Simulation summary

solid As4O6 (SMILES O1[As]2O[As]3O[As]1O[As](O2)O3), molecular crystal, space group Fd-3m, 2 formula units per primitive cell
functional: rev-vdW-DF2
average As-O bond distance: 1.835 Å
shortest intermolecular As···O distance: 2.96 Å
closest intermolecular O···O contact: 2.96 Å
closest intermolecular As···As contact: 3.91 Å